With HSE06-D3//r2SCAN+rVV10, we obtain for AsH3 adsorbed on GaN(0001) with OH on 3/4 of the top Ga atoms and H2O on the remaining 1/4 (not dissociated, surface concentration 0.95E14 cm-2) (remark: not checked against measurements; the slab has an unscreened polarization field; the surface is metastable, as it has a lower form) an adsorption energy E_ads (negative = exothermic) of -0.27 eV.
Calculations on Bi on Al's site in NbAl3 [I4/mmm] (the lowest of the inequivalent sites, rich limits set by the pure elements or spontaneous vacancies, ignoring other compounds) with optB86b-vdW on r2SCAN geometries (remark: not checked against measurements) yield a defect formation energy of dissolved Bi, Nb-rich chemical potentials, bulk Bi reference of 1.75 eV and a defect formation energy of dissolved Bi, Al-rich chemical potentials, bulk Bi reference of 2.31 eV.
Calculations on P21/c ZrO2 co-doped with 6.25% Y on the cation sublattice and 3.12% H on the anion sublattice (zero stress, one Zr30Y2O62H2 special quasirandom structure (SQS)) with r2SCAN+rVV10 yield a Z*(Y), mean of 3.86 e, a Z*(Zr), mean of 5.26 e, a Z*(O), mean of -2.64 e and a Z*(H), mean of -0.91 e.
With PBEsol on HSE06 geometries, we obtain for a complex of C substituting for O and a Cu interstitial defect (C_{O}–Cu_{i}) in alpha-quartz SiO2 (charge +2, spin 1/2, about C1 symmetry, nucleus: O with 2 Si at 1.58 to 1.64 Å, 2.81 Å from the atom with the most spin) (remark: may be spin-contaminated) an isotropic ¹⁷O hyperfine constant A_iso of -6.49 MHz, an A_dip(¹⁷O) (A∥ = A_iso + 2A_dip) of -7.72 MHz, a ¹⁷O quadrupolar coupling constant C_Q of -4.89 MHz and a ∫(ρ↑ − ρ↓) dV over the atom's Voronoi cell of 0.045 electrons.